compound & space group & method & result \\
\hline
LiCoPdF$_{6}$ & P4$_{2}$nm, #102 & r2SCAN & density 4.57 g/cm³; cohesive energy 3.89 eV/atom \\
Sr2CmTaO6 & Pc & r2SCAN & density 7.90 g/cm³; energy above competing phases 34 meV/atom; cohesive energy 6.55 eV/atom \\